- Pt₂CdCu [P4mm]: HSE06 (remark: doubtful: it includes the strain energy of another functional's geometry) formation energy from the elements -0.2 eV/atom
- Sr₂AuP [Fm3̄m]: PBEsol harmonic mean of the directional hole effective masses 0.151 m₀, G_Hill 30.57 GPa, Hill Young's modulus EH 76.46 GPa, single-crystal elastic constant C11 108.8 GPa, single-crystal elastic constant C12 22.22 GPa
- Mn₄S₃Se [Cm]: LDA (remark: not the ground state) density of states N(E) averaged over approximately EF ± 0.2 eV 0.651 states/eV per atom, electron spin polarization in an energy window around EF -40.75 %, max. atomic spin moment ms 4.221 Bohr magnetons
- ScAl₅N₆ [P3m1], under biaxial strain of -1.5% in the (0001) plane: PBEsol strain energy Es 6.282 meV per atom, mean biaxial stress (tension positive) -6.091 GPa
- BaPtAs2 [P2/m]: HSE06 Debye temperature (elastic) 225.7 K
- Rb₂PtSe₂ [Immm], under biaxial strain of +2.4% in the (100) plane: PBEsol static dielectric constant 10
- K₂GaO₂F [P3̄m1]: r2SCAN min. optical phonon freq. at Γ (imag. as negative) 93.39 1/cm
- W3Ta [R-3m], on the lattice of W3Fe: HISS density of states N(E) averaged over approximately EF ± 0.4 eV 0.283 states/eV per atom